With PBE0-D3(BJ)//ωB97X-D3(BJ), we obtain for the gas-phase dissociative electron attachment e⁻ + YCp2 → YCp + Cp⁻ (remark: not checked against measurements; a ground state's spin is unsure) a minimum energy thermochemically required for the reaction at 0 K of 2.55 eV.